First-principles data

AlV3O9 in C2/c, interstitial H, in the growth that favours it most by r2SCAN with HSE06 band edges → formation energy with the Fermi level at midgap -0.15 eV
Cl6DyNa3 in P21/c, no. 14, vacancy on the Cl sublattice (V_{Cl}), site 4e at 0.25 0.69 0.42, in the growth that favours it most by r2SCAN+rVV10 with HSE06 band edges → formation energy with the Fermi level at midgap -0.33 eV
Ag2Al2S3Te in C2, no. 5, vacancy on the Al sublattice (V_{Al}), in the growth that favours it most by r2SCAN with HSE06 band edges → formation energy with the Fermi level at midgap 2.68 eV
V2O5 in Cmcm, interstitial H, in equilibrium with the phases into which the crystal would decompose by r2SCAN+rVV10 with HSE06 band edges (remark: further charges may be stable) → formation energy with the Fermi level at midgap 0.07 eV